First-principles data

Ag2TeI6 [P-31m], 2D form, 2-layer slab
functional: PBEsol+D3(BJ)
E_vac − E_CBM: 4.36 eV

MgZr3 [P4/mmm], neutral Zr vacancy (next to 12 Zr), 36-atom cell, Mg-rich
functional: DFT (PBEsol)
energy of formation: 2.54 eV

ordered RuGe0.125Si0.875 [P4/mmm], neutral v_Ru (next to 8 Si), pure-element reservoirs, 32-atom supercell
functional: DFT (PBEsol)
energy of formation: 2.59 eV

Ca3Lu4O9 [R3], S_O (site 3 of 3), 11.1% S substitution
functional: DD-RSH-CAM+SOC
theoretical widest DOS gap near the Fermi level EF: 5.967 eV
theoretical occupied-unoccupied gap: 5.967 eV

Sr2Au2Sb [Immm], (100) facet, 11.4 Å thick film
functional: BLYP
surface energy γ: 0.56 J/m2

AgAl3 [Pmmn], (010) facet, 8.0 Å thick film
functional: v2-sregTM
remark: doubtful
electronic DOS in a window of about ±0.2 eV centered on the Fermi energy: 0.340 states/eV per atom

HfZrFe4 [F-43m]
functional: r2SCAN meta-GGA
a-axis length: 7.052 Å

MgPd7As2Te2 [I4/mmm], Si_As, 1 out of 4
functional: TM
electronic DOS in a window of about ±0.4 eV centered on the Fermi energy: 0.423 states/eV per atom